DFT results

amorphous SiO2 surface bearing 4.1 OH groups per nm², reaction O-H* + HfI4 → O-HfI3* + HI at a full inhibitor layer of butylphosphonic acid (bound by BuPO3H2 + OH* → PC4H10O3* + H2O; 3.4 per nm²), surface cell area 1.45 nm²
functional: optB88-vdW//r2SCAN+rVV10
remark: not checked against measurements; an unconfirmed saddle; one patch of a glass that a learned potential made; the slab has a lower form
transition-state energy relative to the separated reactants: 1.01 eV
reaction barrier from the adsorbed state: 2.70 eV
transition-state destabilization by the inhibitor (positive if raised), inhibited minus uninhibited surface at their respective best sites: 1.88 eV